Simulation summary

Within DFT (r2SCAN), a Zn atom (bonded to 4 O; 3.03 Å from the defect) at an O vacancy holding two H (charge +2; as one H on metal and a hydroxyl; the missing O was bonded to 1 In and 2 Ga; nearest metals Ga at 1.6 Å, Ga at 2.0 Å, In at 2.6 Å, Ga at 3.2 Å and Ga at 3.3 Å) in amorphous In-Ga-Zn oxide (In:Ga:Zn = 1:4:1) (remark: such values missed their lab check; a learned potential made the glass) is found to have a ⁶⁷Zn C_Q of 30.9 MHz and a quadrupole asymmetry parameter η of 0.86.
A Zn atom (bonded to 4 O at 1.92 to 2.11 Å) in amorphous Ga-Zn-O with Ga:Zn = 1:2 (pristine, quenched model 1) was studied in r2SCAN with semicore states (remark: such values missed their lab check; a learned potential made the glass), where its ⁶⁷Zn C_Q equals 20.4 MHz.
Within LAK on r2SCAN geometries, a Zn atom (bonded to 4 O and 1 H; to 4 O without the defect; 2.16 Å from the defect) at interstitial H (charge -1; as H on metal; nearest metals Ga at 1.7 Å, In at 1.9 Å, Zn at 2.2 Å, Ga at 3.0 Å and In at 3.4 Å) in amorphous In-Ga-Zn-O (In:Ga:Zn = 3:1:2) (remark: such values missed their lab check; a learned potential made the glass; the structure isn't a minimum in HSE06; usually not the lowest form at this charge) is found to have a ⁶⁷Zn C_Q of 24.4 MHz.
A Zn atom (bonded to 4 O at 1.93 to 1.98 Å) in amorphous In-Zn-O with In:Zn = 1:3 (pristine, quenched model 4) was studied in LAK on r2SCAN geometries (remark: such values missed their lab check; a learned potential made the glass), where its ⁶⁷Zn C_Q equals 17.4 MHz.
A Zn atom (bonded to 4 O; 3.71 Å from the defect) at interstitial H (charge -1; as a hydroxyl; nearest metals Zn at 2.3 Å, Ga at 2.5 Å, Ga at 2.5 Å, Zn at 2.6 Å and Zn at 2.8 Å) in amorphous In-Ga-Zn-O (In:Ga:Zn = 2:1:2) was studied in LAK on r2SCAN geometries (remark: such values missed their lab check; a learned potential made the glass; metals trap two of the electrons, and in HSE06 such forms are almost never as stable as charge +1), where its ⁶⁷Zn C_Q equals 11.3 MHz.
A Zn atom (bonded to 4 O; 2.11 Å from the defect) at interstitial H (charge -1; as a hydroxyl; nearest metals Zn at 2.1 Å, In at 2.5 Å, In at 2.5 Å, In at 2.6 Å and In at 3.2 Å) in amorphous In-Zn-O with In:Zn = 5:1 was studied in HSE06 on r2SCAN geometries (remark: such values missed their lab check; a learned potential made the glass; it may ionize in a larger cell; metals trap two of the electrons, and in HSE06 such forms are almost never as stable as charge +1), where its ⁶⁷Zn C_Q equals 35.5 MHz.
A Zn atom (bonded to 3 O; to 4 O without the defect; 3.83 Å from the defect) at an O vacancy (charge 0; the missing O was bonded to 1 In and 2 Zn; nearest metals Zn at 1.6 Å, In at 1.8 Å, Zn at 2.1 Å, Zn at 3.8 Å and In at 4.0 Å) in a-InGaZnO4 at a low density of 5.24 g/cm³ was studied in HSE06 on r2SCAN geometries (remark: such values missed their lab check; a learned potential made the glass), where its ⁶⁷Zn C_Q equals 55.2 MHz.
Within DFT (r2SCAN), a Zn atom (bonded to 4 O; 3.96 Å from the defect) at an O vacancy holding one H (charge +1; as H on metal; the missing O was bonded to 2 In and 2 Ga; nearest metals Ga at 1.8 Å, Ga at 2.1 Å, In at 2.5 Å, In at 2.5 Å and Zn at 3.2 Å) in amorphous In-Ga-Zn-O (In:Ga:Zn = 4:2:3) (remark: such values missed their lab check; a learned potential made the glass) is found to have a ⁶⁷Zn C_Q of 21.0 MHz and a quadrupole asymmetry parameter η of 0.55.
Within HSE06 on r2SCAN geometries, a Zn atom (bonded to 4 O; 3.51 Å from the defect) at an O vacancy (charge +2; the missing O was bonded to 1 Ga and 3 Zn; nearest metals Zn at 2.3 Å, Zn at 2.4 Å, Ga at 2.7 Å, Zn at 2.7 Å and Zn at 3.2 Å) in amorphous Ga-Zn-O with Ga:Zn = 1:5 (remark: such values missed their lab check; a learned potential made the glass) is found to have a ⁶⁷Zn C_Q of 11.9 MHz.
A Zn atom (bonded to 4 O; 3.66 Å from the defect) at an O vacancy holding one H (charge -1; as H on metal; the missing O was bonded to 1 In, 2 Ga and 1 Zn; nearest metals Ga at 1.3 Å, In at 1.7 Å, Zn at 2.7 Å, Ga at 3.1 Å and Zn at 3.3 Å) in amorphous In-Ga-Zn-O (In:Ga:Zn = 2:1:3) was studied in LAK on r2SCAN geometries (remark: such values missed their lab check; a learned potential made the glass; metals trap two of the electrons, and in HSE06 such forms are almost never as stable as charge +1), where its ⁶⁷Zn C_Q equals 27.2 MHz.
A Zn atom (bonded to 5 O at 1.99 to 2.23 Å) in amorphous In-Ga-Zn-O (In:Ga:Zn = 1:2:1) (pristine, quenched model 3) was studied in LAK on r2SCAN geometries (remark: such values missed their lab check; a learned potential made the glass), where its ⁶⁷Zn C_Q equals 20.2 MHz.
A Zn atom (bonded to 4 O at 1.89 to 2.13 Å) in amorphous In-Ga-Zn-O (In:Ga:Zn = 2:1:1) (pristine, quenched model 2) was studied in DFT (r2SCAN) (remark: such values missed their lab check; a learned potential made the glass), where its ⁶⁷Zn C_Q equals 29.3 MHz and its quadrupole asymmetry parameter η equals 0.82.